With mBEEF, we obtain for SrCa3MgIn3 in R3m (remark: doubtful: it includes the strain energy of another functional's geometry) a ΔH_mix relative to Sr₄MgIn₃ (R3̄m) and Ca₄MgIn₃ (R3̄m) of 5.579 meV/atom.